Simulation summary

compound  case  method  remark  result
isolated neutral Cr–Te atom pair  lowest-lying state found, measured from the free-atom dissociation limit  scalar-relativistic PBE0  not checked against measurements  energy relative to the separated atoms at R = 1.3 Å 48.08 eV; energy relative to the separated atoms at R = 1.4 Å 31.51 eV; energy relative to the separated atoms at R = 1.5 Å 20.71 eV; energy relative to the separated atoms at R = 1.6 Å 13.04 eV; energy relative to the separated atoms at R = 1.8 Å 4.052 eV; energy relative to the separated atoms at R = 2 Å -0.005 eV
perovskite modification of LaScO3  (111)-oriented film under +2% biaxial strain, space group P21/c  r2SCAN+rVV10  not checked against measurements  strain energy relative to the unstrained cell 38.2 meV per formula unit; mean biaxial stress (negative if compressive) 4.9 GPa